1. CuNi$_2$Mo (space group P4/mmm, tetragonal): PET-OMat-S (machine-learned potential) K$_0$ 188 GPa